With optB86b-vdW, we obtain for bilayer GeI$_{2}$ (parallel, AbC BcA stacking) (sites labeled bottom to top, uppercase for anions and lowercase for cations) (remark: not checked against measurements) a wavenumber of the rigid-layer shear mode of 11.6 cm-1 and a layer-breathing mode (LBM) frequency for rigid layers of 24.8 cm-1. With rev-vdW-DF2, we obtain for a bilayer of BiTeBr (Br-Bi-Te from the bottom) on BiTeBr (Te-Bi-Br from the bottom) in AbC BcA stacking (sites labeled bottom to top, uppercase for anions and lowercase for cations) (remark: not checked against measurements) a wavenumber of the rigid-layer shear mode of 11.4 cm-1 and a layer-breathing mode (LBM) frequency for rigid layers of 21.3 cm-1. Calculations on a bilayer of PtSSe (S-Pt-Se from the bottom) on PtSSe (Se-Pt-S from the bottom) in AcB AcB stacking (sites labeled bottom to top, uppercase for anions and lowercase for cations) with rev-vdW-DF2 (remark: not checked against measurements) yield a wavenumber of the rigid-layer shear mode of 32.0 cm-1 and a layer-breathing mode (LBM) frequency for rigid layers of 31.2 cm-1. With optB86b-vdW, we obtain for S-In-In-Se-Se-In-In-S (bottom to top) In$_{2}$SSe bilayer of GaSe-type layers in AbbA CbbC stacking (sites labeled bottom to top, uppercase for anions and lowercase for cations) (remark: not checked against measurements) a wavenumber of the rigid-layer shear mode of 13.9 cm-1 and a layer-breathing mode (LBM) frequency for rigid layers of 23.6 cm-1.